{"compound": "CTe2", "space_group": "Ibam", "system": "at 6 GPa", "method": "LDA", "average DOS within approximately ±0.4 eV of the Fermi level [states/eV per atom]": 0.378}
{"compound": "Ni2In", "space_group": "Pnma", "system": "ε_[001] = +0.5%, uniaxial", "method": "PBEsol", "average DOS within approximately ±0.4 eV of the Fermi level [states/eV per atom]": 0.773, "total energy per atom referenced to zero strain [meV per atom]": 0.164, "uniaxial stress σ (positive in tension) [GPa]": 0.777}
{"compound": "ZrSn3S7Te", "space_group": "P3m1", "system": "+1.6% uniaxial deformation along [1-100], cell otherwise fixed", "method": "rev-vdW-DF2", "average DOS within approximately ±0.4 eV of the Fermi level [states/eV per atom]": 0.207, "total energy per atom referenced to zero strain [meV per atom]": 1.719, "uniaxial stress σ (positive in tension) [GPa]": 1.528}
{"compound": "Ti4Se3Te5", "space_group": "Cm", "method": "r2SCAN+rVV10", "average DOS within approximately ±0.4 eV of the Fermi level [states/eV per atom]": 0.533}
{"compound": "ScHfCoZn", "space_group": "P4mm", "system": "AFM stacking of FM (110) layers", "method": "r²SCAN", "average DOS within approximately ±0.4 eV of the Fermi level [states/eV per atom]": 0.655}
{"compound": "WCr2PtC", "space_group": "P4/mmm", "method": "r2SCAN+rVV10", "average DOS within approximately ±0.4 eV of the Fermi level [states/eV per atom]": 0.671, "maximum site-projected spin moment [μ_B]": 1.833}
{"compound": "TaW4MoN6", "space_group": "P3m1", "method": "r²SCAN", "average DOS within approximately ±0.4 eV of the Fermi level [states/eV per atom]": 0.651}
{"compound": "TiNb15", "space_group": "Pm-3m", "system": "+1.6% biaxial strain in the (110) plane", "method": "r2SCAN+D3(BJ)-ATM", "average DOS within approximately ±0.4 eV of the Fermi level [states/eV per atom]": 1.376, "total energy per atom referenced to zero strain [meV per atom]": 3.623, "mean in-plane stress (negative in compression) [GPa]": 1.506}
{"compound": "Co2Sn3Pb", "space_group": "Pn-3m", "method": "LDA (VWN)", "remark": "doubtful", "average DOS within approximately ±0.4 eV of the Fermi level [states/eV per atom]": 0.710}
{"compound": "Pd2AgCu3", "space_group": "I4/mmm", "method": "r2SCAN+D3(BJ)", "average DOS within approximately ±0.4 eV of the Fermi level [states/eV per atom]": 0.261}
{"compound": "NbCu2CoAl2", "space_group": "Pmma", "system": "ε_[010] = -1%, uniaxial", "method": "HSE06", "average DOS within approximately ±0.4 eV of the Fermi level [states/eV per atom]": 0.378, "total energy per atom referenced to zero strain [meV per atom]": 0.387, "uniaxial stress σ (positive in tension) [GPa]": -0.994}
{"compound": "PbGe5Se8", "space_group": "C2/m", "system": "same cell size and shape as Sn5PbSe8", "method": "HSE06", "average DOS within approximately ±0.4 eV of the Fermi level [states/eV per atom]": 0.345}